DFT results

With BEEF-vdW, we obtain for TiCr$_6$P$_4$ (#187) (remark: doubtful: it includes the strain energy of another functional's geometry) a ΔE$_f$ of -0.51 eV per atom. With rev-vdW-DF2, we obtain for Zn substituting for Ag in AuAgF5 (C2/c) (1 in 4) a substitution energy of -3.22 eV. With PBEsol, we obtain for a vanadium-on-tantalum substitution in Mg$_3$TaPd$_4$ (#123) (1 in 4) a substitution energy of 0.43 eV. Calculations on Mg4CdZnS6 (P2/m) with r²SCAN yield an a-axis length of 6.415 angstrom, a lattice constant b of 3.698 angstrom and a lattice parameter c of 9.045 angstrom. Calculations on $\mathrm{N_{C}}$ in SnSi$_4$C (#156) (1 in 4) with HSE06 yield a calculated HOMO-LUMO energy gap ΔE$_{HL}$ of 0.000 eV. With RS-DDH, we obtain for $\mathrm{Pb_{Al}}$ (4-fold site) in Ca$_2$Al$_2$O$_5$ (#69) (1 in 8) a calculated maximum bandgap in the neighbourhood of the Fermi energy of 2.899 eV, a calculated HOMO-LUMO energy gap ΔE$_{HL}$ of 2.584 eV, a net spin magnetic moment per cell of 1 Bohr magnetons and a largest local spin magnetic moment μ$_{spin}$ of 0.230 Bohr magnetons. With HISS, we obtain for Tl$_2$Cu$_2$GeTe$_4$(110) surface (#42) (4.1 Å film) a calculated E$_g$ of 1.34 eV. With r²SCAN, we obtain for the (010) surface of MgCdHgS3 (Imm2) (6.2 Å film) a calculated E$_g$ of 1.91 eV. With r²SCAN, we obtain for MgRh$_3$In$_2$(10$\bar{1}$0) surface (#164) (3.9 Å film) a surface energy σ of 1.86 J/m^2. Calculations on a (100) slab of AuCu$_2$In$_4$ (about 11 Å thick (on the ordered crystal's own axes)) with LDA (remark: doubtful) yield an electronic DOS in a window of about ±0.2 eV centered on the Fermi energy of 0.435 states/eV per atom. With TASK, we obtain for the (100) surface of K2PdTe2 (Immm) (8.0 Å film) (remark: doubtful) an E$_{vac}$ − E$_F$ of 2.93 eV. With HSE06, we obtain for the (100) surface of CsCuBr3 (I4/mmm) (11.0 Å film) a calculated E$_g$ (direct) of 0.540 eV. With HSE06, we obtain for K$_2$N$_2$F(010) surface (#12) (7.6 Å film) an E$_{vac}$ − E$_F$ of 1.23 eV. Calculations on Cd$_5$SSe$_4$(100) surface (#119) (6.4 Å film) with r²SCAN yield a conduction band minimum below the vacuum level of 4.01 eV. Calculations on marcasite FeS2 (Pnnm) with LDA (remark: doubtful: it includes the strain energy of another functional's geometry) yield a ΔE$_f$ of -0.88 eV per atom. As measured, it has a formation enthalpy of -169.45 kJ/mol (marcasite, 298.15 K). With HSE06, we obtain for Cd substituting for In in InGa3Sb4 (P3m1) (1 in 4) a calculated HOMO-LUMO energy gap ΔE$_{HL}$ of 0.000 eV. Calculations on La4N2O3 (C2/m) with HSE06 yield an a-axis length of 12.19 angstrom, a lattice constant b of 3.685 angstrom, a lattice parameter c of 9.379 angstrom, a ρ$_{calc}$ of 6.056 g/cm3, an average nearest-neighbor distance ⟨d$_{NN}$⟩ of 2.398 angstrom and a conventional unit-cell parameter β of 124.7 °. Calculations on Pd$_2$Co$_2$Ni$_2$Si$_2$Ge (#6) with SevenNet-0 (machine-learned potential) yield a B$_0$ of 187 GPa. Calculations on IrAsTe(001) surface (#14) (12.4 Å film) with TM yield an ionization energy of 4.78 eV. Calculations on neutral $\mathrm{Hf_{Al}}$ (site 2 of 3) in HfRh$_6$Al$_5$ (#12) (36-atom cell, from the pure elements) with HSE06 (remark: doubtful: it includes the strain energy of another functional's geometry) yield a defect formation enthalpy ΔH$_f$ of 0.97 eV. Calculations on CsRbNaYCl$_6$ (#216) with LDA yield a θ$_D$^el of 227.5 K. Calculations on $\mathrm{Si_{C}}$ (next to 3 Nb and 3 Ta) in Hf$_2$Ta$_3$Nb$_2$C$_7$ (#166) (4.76% Si) with HLE17 yield an electronic DOS in a window of about ±0.4 eV centered on the Fermi energy of 0.342 states/eV per atom. Calculations on Zr$_3$Ir$_2$AuAl$_3$ (#189) with PBEsol yield an electronic DOS in a window of about ±0.2 eV centered on the Fermi energy of 0.299 states/eV per atom, an arithmetic mean of the Voigt and Reuss shear moduli of 69.58 GPa, a polycrystalline Young's modulus (Hill) of 183.2 GPa, a C$_{11}$ of 270.4 GPa, a C$_{12}$ of 103.4 GPa and a C$_{13}$ of 143.7 GPa. With rev-vdW-DF2, we obtain for MgHfZn(100) surface (#129) (9.6 Å film) an electronic DOS in a window of about ±0.2 eV centered on the Fermi energy of 0.664 states/eV per atom. Calculations on Cu substituting for Mn in B2 MnPd (Pm-3m) (1 in 16) with PBEsol yield an electronic DOS in a window of about ±0.4 eV centered on the Fermi energy of 0.618 states/eV per atom, a spin polarization ratio near the Fermi energy of -3.54 %, a net spin magnetic moment per cell of 4.736 Bohr magnetons and a largest local spin magnetic moment μ$_{spin}$ of 3.866 Bohr magnetons. Calculations on neutral $\mathrm{B_{i}}$ in Co$_6$BSi$_2$ (#189) (27-atom cell, from the pure elements) with r²SCAN yield a defect formation enthalpy ΔH$_f$ of 1.73 eV. Calculations on a neutral In vacancy (11-fold site) in BaPt4In6 (P-6m2) (33-atom cell) with optB88-vdW yield an electronic DOS in a window of about ±0.4 eV centered on the Fermi energy of 0.397 states/eV per atom. Calculations on ilmenite ZnSnO$_3$(0001) surface (18.7 Å film) with PBEsol yield an ionization energy of 6.91 eV. With r²SCAN, we obtain for $\mathrm{Sn_{Al}}$ (site 2 of 7) in Hf$_5$Al$_{11}$ (#99) (1 in 22) an a-axis length of 4.066 angstrom, a lattice parameter c of 16.99 angstrom, a doped-site bond distance d$_{avg}$, averaged over the 12 nearest neighbours of 2.955 angstrom and a change in average atomic volume of 1.416 %. With PBEsol, we obtain for a neutral In vacancy (next to 1 P and 3 Sb) in InGaPSb (Cm) (36-atom cell, from the pure elements) a defect formation enthalpy ΔH$_f$ of 1.76 eV. With PBEsol, we obtain for Cu2CdGeSeS3 (#8) a strong-absorption onset (α = 10 μm⁻¹) of 1.387 eV, a reflectivity at 589 nm of 27.21 %, a n(589 nm) of 2.863, an extinction coefficient k at 589 nm of 0.901, a n(193 nm) of 2.083 and an extinction coefficient k at 193 nm of 1.937. With HISS, we obtain for the (110) surface of YZrZn2 (P4/mmm) (4.8 Å film) (remark: doubtful: it includes the strain energy of another functional's geometry) a surface energy σ of 1.55 J/m^2.